Calculated properties

| Formula | Space group | Theory | Result |
|---|---|---|---|
| Fddd Ag2SO4(011) on F-43m BAs(110) | - | r2SCAN+rVV10 with HSE06 band edges | band offset VBM(Ag2SO4) − VBM(BAs) -1.83 eV; band offset CBM(Ag2SO4) − CBM(BAs) -0.426 eV |
| ZrNiGa | P-62m | r2SCAN meta-GGA | K_0 154 GPa |